DFT results

Q: What does BEEF-vdW give for the (010) MgZr$_3$Pt$_2$PdAl$_2$ surface (Amm2) (12.4 Å thick film)?
A: The γ$_{surf}$ is 2.0 J/m^2.

Task: estimate the SG4 result for the (110) ZrPtIn surface (F$\bar{4}$3m) (11.2 Å thick film) (remark: doubtful: it includes the strain energy of another functional's geometry).
Answer: γ$_{surf}$ 1.5 J/m^2